[r²SCAN+rVV10] bare Cu2O(111), surface O atom (bonded to 3 Cu, and to Al of the adsorbate; 0.4 Å below the adsorbate-free surface's top heavy atom) beside reacted AlEt3 (split into C4H10Al (on Cu and O) and C2H5O (with O from the slab, with no bond to the surface)), coverage 0.81 per nm² (remark: another termination may be more stable; the surface is metastable, as it has a lower form; other products may be lower): O-Cu bond length (min) = 1.85 angstrom, longest O–Cu bond = 1.97 angstrom, O–Al bond length to the adsorbate = 1.80 angstrom